| formula | system | functional | remark | result |
|---|---|---|---|---|
| amorphous InGaZnO4 | O atom (neighbours Ga at 1.89 Å (which has 4 O), Zn at 1.98 Å (4 O), Zn at 2.07 Å (4 O), In at 2.24 Å (5 O); 3.23 Å from the defect) at an O vacancy (charge +2; the missing O was bonded to 1 In, 1 Ga and 1 Zn; nearest metals Zn at 2.0 Å, Ga at 2.3 Å, In at 2.5 Å, Ga at 3.1 Å and Ga at 3.3 Å), 1 eV broadening, energy scale calibrated to ZnO's measured peak | LAK with a full core hole on r²SCAN geometries | not checked against measurements; a learned potential made the glass | peak cross-section of the O K-edge absorption (1st of 2 peaks) 1.23 Mb; peak cross-section of the O K-edge absorption (2nd of 2 peaks) 0.43 Mb |
| In-Ga-Zn oxide (amorphous, 1:3:6 metal atomic ratio) | O atom (neighbours Zn at 1.83 Å (which has 3 O), Zn at 1.90 Å (4 O), Zn at 1.96 Å (4 O)), defect-free, quenched sample 1, 1 eV broadening, energy scale calibrated to ZnO's measured peak | LAK with a full core hole on r²SCAN geometries | not checked against measurements; a learned potential made the glass | peak cross-section of the O K-edge absorption (1st of 3 peaks) 0.97 Mb; peak cross-section of the O K-edge absorption (2nd of 3 peaks) 0.75 Mb; peak cross-section of the O K-edge absorption (3rd of 3 peaks) 0.49 Mb |
| In-Ga-Zn oxide (amorphous, 2:2:1 metal atomic ratio) | O atom (of a hydroxyl; neighbours Ga at 1.86 Å (which has 4 O), In at 2.31 Å (6 O), Zn at 2.39 Å (5 O); H at 0.973 Å; 0.97 Å from the defect) at interstitial H (charge +1; as a hydroxyl; nearest metals Ga at 2.4 Å, In at 2.5 Å, Zn at 2.8 Å, Ga at 2.9 Å and In at 3.4 Å), 1 eV broadening, energy scale calibrated to ZnO's measured peak | r²SCAN with a full core hole | not checked against measurements; a learned potential made the glass | peak cross-section of the O K-edge absorption (1st of 3 peaks) 1.43 Mb; peak cross-section of the O K-edge absorption (2nd of 3 peaks) 0.87 Mb; peak cross-section of the O K-edge absorption (3rd of 3 peaks) 0.88 Mb |
| amorphous In-Ga-Zn oxide (In:Ga:Zn = 2:1:1) | O atom (neighbours Ga at 1.88 Å (which has 5 O), In at 2.07 Å (6 O), In at 2.20 Å (6 O)), defect-free, quenched sample 1, 1 eV broadening, energy scale calibrated to ZnO's measured peak | LAK with a full core hole on r²SCAN geometries | not checked against measurements; a learned potential made the glass | peak cross-section of the O K-edge absorption (1st of 4 peaks) 1.20 Mb; peak cross-section of the O K-edge absorption (2nd of 4 peaks) 0.59 Mb; peak cross-section of the O K-edge absorption (3rd of 4 peaks) 0.57 Mb; peak cross-section of the O K-edge absorption (4th of 4 peaks) 0.56 Mb |